CuPt-type InGaP₂ (-1.2% (10-10) biaxial strain) was studied in DFT-PBE, where its strain energy per atom equals 3.067 meV per atom and its direction-averaged in-plane stress σ_ip (positive for tension) equals -1.696 GPa.
HT-LiCoO₂ was studied in GLLB-SC, where its calculated bandgap equals 2.5 eV.
Within rev-vdW-DF2, WMoTe₄ [#164] (+1% [0001] uniaxial strain) is found to have a mean atomic volume of 26 Å3/atom.
HfSiC₂ [#156] (+2% [0001] uniaxial strain) was studied in DFT-PBEsol, where its directionally averaged hole effective mass (harmonic mean) equals 0.578 m_0, its strain energy per atom equals 2.532 meV per atom and its axial stress under uniaxial loading (tensile positive) equals 3.320 GPa.